DFT results

## Ta3TiMo2 (P4/mmm)
EAM (force field) results
frequency of the lowest Γ-point optical mode (negative values denote imaginary frequencies): 83.94 1/cm

## ordered Cd$_{0.75}$Zn$_{0.25}$Se$_{0.25}$Te$_{0.75}$ (R3m)
Stillinger-Weber (force field) results
frequency of the lowest Γ-point optical mode (negative values denote imaginary frequencies): 39.61 1/cm